crystal; symmetry; method; result
Y3IrO7; P21/m, #11; HSE06; calculated electronic band gap 1.7 eV
WRh2Pt2; C2/m, #12; r²SCAN; worst-axis resistivity scaling figure of merit ρ0 × λ 9.70 ×10⁻¹⁶ Ω m²